Computed values

| Compound | Space group | Case | Method | Remark | Result |
|---|---|---|---|---|---|
| In5AlN5As | P1 | - | DFT-LDA | - | DOS near E_F (about ±0.4 eV) 0.070 states/eV per atom |
| PtNiCu₆ | C2/m, No. 12 | neutral antisite Pt on the Cu sublattice (next to 8 Cu, 3 Ni and 1 Pt), calculated in a cell of 32 atoms | r²SCAN | - | DOS near E_F (about ±0.4 eV) 0.520 states/eV per atom |
| SrMgAl₃ | I4̄m2, No. 119 | - | optB88-vdW | - | DOS near E_F (about ±0.4 eV) 0.282 states/eV per atom |
| Pt₇Cu | Fm3̄m, No. 225 | - | r2SCAN+SOC | - | DOS near E_F (about ±0.4 eV) 1.070 states/eV per atom |
| CuGaTe2 | P3m1 | - | GGA-PBEsol | doubtful: the average over energy may be far from the value at the Fermi level itself, and can even change the other way | DOS near E_F (about ±0.4 eV) 0.260 states/eV per atom |
| K₃Sb₂ | C2/c, No. 15 | Ca-on-K substitution (14-fold site), substituted fraction x = 1/18 | r2SCAN+SOC | doubtful: the average over energy may be far from the value at the Fermi level itself, and can even change the other way | DOS near E_F (about ±0.4 eV) 0.582 states/eV per atom |
| CaLa3Pt8 | Cm | K substituting for La (next to 1 Ca, 3 La and 12 Pt), 1 in 9 | r2SCAN+SOC | - | DOS near E_F (about ±0.4 eV) 0.539 states/eV per atom |
| Sr₂NbO₄ | I4/mmm, No. 139 | - | BEEF-vdW | - | DOS near E_F (about ±0.4 eV) 0.368 states/eV per atom |
| WAl3 | Pmm2 | neutral Al vacancy (site 3 of 3), 32-atom cell | HSE | - | DOS near E_F (about ±0.4 eV) 0.267 states/eV per atom |
| Sc₃Pd₁₂Sb | P4/mmm, No. 123 | - | GGA-PBEsol | - | DOS near E_F (about ±0.4 eV) 0.545 states/eV per atom |
| Fe₃Co₂Ni₇ | Pm, No. 6 | Zn-on-Ni substitution (site 3 of 4), substituted fraction x = 1/14 | GGA-PBEsol | - | DOS near E_F (about ±0.4 eV) 0.825 states/eV per atom; DOS spin polarization near E_F -47.28 %; net spin magnetic moment per cell 29.92 μB; highest spin moment of any atom 2.783 μB |
| Zr₄GaAl | P4/mcc, No. 124 | - | GGA-PBEsol | - | DOS near E_F (about ±0.4 eV) 1.144 states/eV per atom |